Computed values

r2SCAN+rVV10 predicts that LaSe2 [P4/nmm] has a magnetic moment of 0.00 μB/atom.

r2SCAN+U predicts that Fe2O3 [P-6m2] has a magnetic moment of 0.00 μB/atom. Experiment gives Fe2O3 (γ) a saturation moment per atom of 0.472 μB (4.2 K).

r²SCAN predicts that BiCr2O5 [P21/c] has a formation energy per atom of -1.99 eV atom⁻¹.

r2SCAN+DMFT at 600 K, paramagnetic predicts that Na2CrN2 [Ibam, no. 72] (double counting: following, bands: r2scan, kelvin: 600) has a PM-state E_gap (DMFT) of 0.0 eV, a mass enhancement m*/m from DFT+DMFT of 1.42, a DMFT electronic specific heat coefficient per formula unit of 16.6 mJ/(mol K²), a maximum persistent local magnetic moment along one axis in the paramagnetic state (DMFT) of 0.44 Bohr magnetons and a largest DMFT instantaneous local moment m_inst along the spin quantisation axis of 1.74 Bohr magnetons.